r²SCAN gives a nearest-neighbor N_{O}–Sc_{Mg} pair in MgO (charge 0, atom: Sc with 1 N at 2.00 Å and 5 O at 2.14 to 2.22 Å, part of the defect) a net Bader charge on Sc in the ground state of 1.93 e.
r2SCAN+rVV10 predicts that Sc adatom on a free-standing 1T-HfS₂ monolayer with a nearest-neighbour S divacancy across the layer, one vacancy in the top and one in the bottom face (at its landing site) has an electrons lost by Sc according to Bader charge analysis of 1.54 e, a Hirshfeld spin moment of Sc of 0.17 μB, a total magnetization of 1 μB, a shortest Sc–S interatomic distance of 2.40 Å and a shortest Sc–Hf interatomic distance of 3.21 Å.
r²SCAN gives Sc migration by the vacancy mechanism in MoSi2 (I4/mmm) (on Mo's site, paired with a vacancy of Mo) a scandium Bader net charge in the minimum-energy state of 1.35 e, a magnetic moment of Sc in the lowest-energy state of 0 μB, a relaxation volume in the lowest-energy state of 3.9 Å³, a closest Sc-Si contact in the lowest-energy structure of 2.64 Å and a closest Sc-Mo contact in the lowest-energy structure of 3.17 Å.
r²SCAN gives a nearest-neighbor F_{O}–V_{O} pair in bixbyite Sc₂O₃ (charge state -3) (remark: leaves out electrons in basins with no nucleus) a Sc Bader charge (one atom, 4.1 Å from the defect center) of 1.91 e, an avg. Bader charge (2 O sites, 4.2 Å from defect center) of -1.40 e, a Sc Bader charge (one atom, 4.4 Å from the defect center) of 1.86 e, a Sc Bader charge (one atom, 4.6 Å from the defect center) of 1.92 e, a Sc Bader charge (one atom, 5.4 Å from the defect center) of 1.87 e and an O Bader charge (one atom, 5.4 Å from the defect center) of -1.39 e.
r²SCAN predicts that Sc diffusing by the vacancy mechanism in NiAl (Pm3̄m) (Al-site substitutional–vacancy pair, vacancy also on the Al site) (remark: in the lowest pair an atom of Ni has filled the Al vacancy and left its own site empty) has a scandium Bader net charge in the minimum-energy state of 1.52 e, a magnetic moment of Sc in the lowest-energy state of 0 μB, a relaxation volume in the lowest-energy state of 0.2 Å³, a closest Sc-Ni contact in the lowest-energy structure of 2.50 Å and a closest Sc-Al contact in the lowest-energy structure of 2.86 Å.
r²SCAN predicts that Sc_{Ti} in TiSi₂ (Fddd) has a QTAIM atomic charge q(Sc) of 1.38 e, a Sc magnetic moment of 0 μB, a trace of the relaxation volume tensor of 7.0 Å³, a d_min(Sc-Si) of 2.60 Å and a d_min(Sc-Ti) of 3.20 Å.